DFT results

rev-vdW-DF2 run on CH3NCH adsorbed on Al-terminated D023-ZrAl3(110) (remark: this method missed its lab check) finished: E_form (ref. CH4(g), NH3(g), H2(g)) = 1.64 eV
transition-state theory on rev-vdW-DF2 with r²SCAN+rVV10's prefactor run on a single P adatom on bare GaN(10-10) (remark: the same calculation in r2SCAN+rVV10 missed its lab check on barriers; the search for paths was incomplete) finished: single-path hopping rate in the most favourable direction at 25 °C = 8e-09 s⁻¹, single-path hopping rate in the most favourable direction at 100 °C = 0.00012 s⁻¹, single-path hopping rate in the most favourable direction at 250 °C = 7.3 s⁻¹, single-path hopping rate in the most favourable direction at 400 °C = 3300 s⁻¹
HSE06 on r²SCAN geometries run on 4H-SiC:O (P63mc, 1.56% of Si sites, [O] = 7.6×10²⁰ cm⁻³), periodic array of neutral dopants, site beside 4 C (hexagonal), at the undoped r2SCAN lattice, site symmetry m, no spin-orbit coupling (remark: not checked against measurements; another form is close in energy, and other methods may prefer it) finished: change in VBM energy due to doping, with the host atom cores as reference = 0.026 eV, spectral weight PKm(k) of the valence band edge state = 89 %, O character of the VBM = 3.9 %, VBM exchange splitting ΔEex (minority − majority) = 0.032 eV, ΔEC on doping (host-core aligned) = 0.041 eV, Bloch character retained by the conduction band edge = 78 %
rev-vdW-DF2//r²SCAN+rVV10 run on clean InP(110) surface, etch step *PH2 + *PH → *P + PH3(g) (PH3 forming from PH2 and a neighbouring PH; once the site has reacted with 3 HF), 1.47 nm² cell (remark: not checked against measurements; other bonds change too; the initial surface may have a lower form; the reference surface relaxed to a lower form) finished: reaction energy to separated products at the most favorable site found = 1.10 eV
rev-vdW-DF2//r²SCAN+rVV10 run on AlN(10-10) terminated by Al–NH2 and N–H groups (one per surface Al and N, respectively), reaction N-AlMeCl* + H → N-AlMe* + HCl (ligand's removal by a hydrogen atom; following N-H* + AlMe2Cl → N-AlMeCl* + CH4; the grafted Al is bonded to one N and one NH2 of the surface), 0.93 nm² cell (remark: not checked against measurements) finished: E_ads before reaction (negative = bound) = 0.03 eV, final-state energy with the by-product desorbed, referenced to the isolated reactants = 0.75 eV, ΔE (separated reactants → adsorbed products, before desorption) = 0.86 eV
r²SCAN-D4/SMD//B3LYP-D4 run on the aqueous cleavage of the Si-N bond of Si(NH2)2-NH in the ring Si(NH2)2NH(SiH2NH)3 (a cluster model of silicon nitride) by HF with H3O⁺, 3 further explicit waters, etchant at 1 mol/L, its parts already together, associative path (remark: this method missed its lab check; another path, with a much lower barrier, may be taken instead; ωB97M-V's Si-N barriers are far below those from measured etch rates) finished: Δ‡G at 25 °C (greatest increase from the reactants or any preceding local minimum) = 40.9 kJ mol⁻¹, log₁₀(k_TST/s⁻¹) per bond (25 °C, [preassociated etchant] = 1 M) = 5.6
r2SCAN run on Mo in Im-3m, interstitial nitrogen atom paired with a substitutional phosphorus atom on the molybdenum site, 108-site supercell (remark: not checked against measurements; the interaction reaches far, so further shells and periodic images may matter) finished: Eb of the most stable configuration found (Eb > 0 for attraction) = 0.705 eV
HSE06 run on CuAu-ordered GaAlAs2 in P-4m2, I on As's site, an ordered alloy finished: nearest-neighbour I–Al distance, charge state +2 = 2.78 Å, distance of the I atom from the lattice site, charge +2 = 0.02 Å, nearest-neighbour I–Al distance, charge state 0 = 2.74 Å, distance of the I atom from the lattice site, charge 0 = 0.14 Å
PBE0-D3(BJ)//ωB97X-D3(BJ) run on formation of Si(CH3)3 and CH3Cl from SiCl(CH3)3 and CH3 via gas-phase abstraction (remark: the same calculation in ωB97M-V missed its lab check on activation energies) finished: activation enthalpy ΔH‡ at 298 K for the doublet pathway from isolated reactants = 142.4 kJ mol⁻¹
r²SCAN with HSE06 band edges run on beta-Si3N4, substitutional Y on the Si site (remark: a charge may not be stable; a further charge may be stable; the carriers may be the host's own; this method missed its lab check) finished: q_min (lowest stable charge state) = -3 e
PBEsol on r²SCAN+rVV10 geometries run on a shorted capacitor of polar (Pca21) Hf0.5Zr0.5O2 (001) between Nb(110) electrodes, 8 cation planes thick, ordered alloy, bcc Nb strained to fit the film, abrupt single-domain model, polarization counted from cubic fluorite (remark: the same calculation in r2SCAN+rVV10 missed its lab check; includes any change in the interface's bonding) finished: Φn(P away from electrode) − Φn(P toward electrode) = 0.02 eV
HSE06-D3(BJ) on r²SCAN+rVV10 geometries run on one fluorine atom on free-standing monolayer hexagonal BN with a 21.8° tilt boundary made of pentagons and heptagons, with B–B bonds, the relaxed defect's two sides differ, and one is called the upper, where it lands from above (remark: the gap may be that of the cell's other boundary) finished: theoretical E_gap(Γ) for a sheet supercell of 96 atoms = 2.68 eV
rev-vdW-DF2 run on (101)-oriented alpha-cristobalite SiO2 with 4.9 Q3 Si-OH surface sites per nm², band of the O-H stretch of hydrogen-bonded OH bonded to Si (one mode per cell) at the reacting site after the step O-HfCl3* + O → O-HfOCl2* + Cl (earlier: HfCl4 binds at O-H and loses Cl as HCl), 1.6 nm² cell (remark: such values missed their lab check in r2SCAN+rVV10; the product may have lower forms) finished: harmonic frequency = 3105 cm-1
LDA run on polar orthorhombic (Pca21) Hf0.5Zr0.5O2 with Sr on 3.12% of the cation sites, compensating vacancies on 1.56% of the O sites and uncompensated vacancies on 1.56% of the O sites, stress-free, one quasi-random Zr16Hf15SrO62 cell (remark: not checked against measurements) finished: tr(ε^S)/3 (static, relative) = 23.9, ε∞ (mean) = 5.51, long-axis (a) static dielectric constant, strain-clamped = 21.3, b-axis static k value at fixed strain = 25.6, εcc(0) at fixed strain, c being the polar axis = 24.8
r2SCAN run on amorphous In-Ga-O with In:Ga = 2:1, O atom (bonded to 4 In; 2.86 Å from the defect) at interstitial H (charge -1; as a hydroxyl; nearest metals In at 2.6 Å, In at 2.6 Å, Ga at 2.8 Å, Ga at 2.9 Å and In at 2.9 Å) (remark: not checked against measurements; a learned potential made the glass; it may ionize in a larger cell; metals trap two of the electrons, and in HSE06 such forms are almost never as stable as charge +1; includes a lasting rearrangement of the glass; without the cell's charged background, about 0.2 eV higher per unit of positive charge; with the core hole its sign may differ) finished: ΔEB(O 1s, initial state) with respect to the pristine-film O average = -0.43 eV, initial-state O 1s core-level binding energy shift relative to the same atom in the defect-free structure = 0.02 eV
HSE06 ΔSCF on r²SCAN geometries run on GaSb, vacant Sb site, charge -1, atom: Ga with 4 Sb at 2.64 to 2.67 Å, 5.2 Å from the defect (remark: such values missed their lab check, which had only other elements; metastable, as the same atoms form a lower defect; one k-point can split like atoms by about 0.3 eV) finished: Ga 2p core-electron binding energy shift (ΔCEBE) relative to the pristine lattice = -0.30 eV